DFT results

At the r2SCAN level, a (0 1 3)-oriented surface of YPt₂Cu₇Au₃ (Imm2) shows a γ_surf of 1.47 J/m².
At the r2SCAN level, a (2 1 0)-oriented surface of NiGaSb (F4̄3m) (non-spin-polarized) shows a γ_surf of 0.83 J/m².
According to r2SCAN, the (210) surface of BaCaTi2O6 (Pmc21) (remark: perhaps lowered by a distortion) has a γ_surf of 1.02 J/m².
According to r²SCAN+rVV10, a (1̄ 1 1)-oriented surface of Cs₆Pb₅InBr₁₈ (P1) (remark: perhaps lowered by a distortion) has a γ_surf of 0.26 J/m².
According to r2SCAN, the (140) surface of PrScO3 (Pnma) has a γ_surf of 1.54 J/m².
According to r²SCAN+rVV10, the (001) surface of Cs2Ge2SiO7 (C2) (another cut) (remark: may be polar) has a γ_surf of 1.69 J/m².
According to r²SCAN+rVV10, a (0001)-oriented surface of GaTi₄Se₈I (R3m) has a γ_surf of 0.06 J/m².
At the r2SCAN level, a (1 0 1̄)-oriented surface of monoclinic digallium trisulfide (Cc) shows a γ_surf of 0.50 J/m².
At the r²SCAN+rVV10 level, a (1 1 0)-oriented surface of NiSnGe₂As₄ (I4̄2m) (non-spin-polarized) shows a γ_surf of 0.70 J/m².
According to r2SCAN, a (1 0 1)-oriented surface of NiCuZn₂ (P4/mmm) (non-spin-polarized) has a γ_surf of 1.60 J/m².
At the r2SCAN level, the (121) surface of LaY(BO3)2 (Pmn21) shows a γ_surf of 0.91 J/m².
At the r2SCAN level, a (1 1 0)-oriented surface of IrPt₃Si₂ (Pmmm) shows a γ_surf of 1.85 J/m².
According to r2SCAN, a (32̄1̄2)-oriented surface of Zn₆Be₂₁GeTe₂₈ (R3) has a γ_surf of 0.34 J/m².
According to r2SCAN, a (1 3 2)-oriented surface of HfTa₂Co₂CuInSn₂ (Imm2) (non-spin-polarized) (remark: may be polar) has a γ_surf of 2.22 J/m².
At the r2SCAN level, a (1 2 1)-oriented surface of Ba₁₂Zn₁₂PdZrS₂₈ (I4/m) (remark: may be polar) shows a γ_surf of 0.58 J/m².
At the r2SCAN level, a (1 1 1)-oriented surface of HfN₂ (hafnium dinitride) (Pa3̄) (remark: perhaps lowered by a distortion) shows a γ_surf of 1.38 J/m².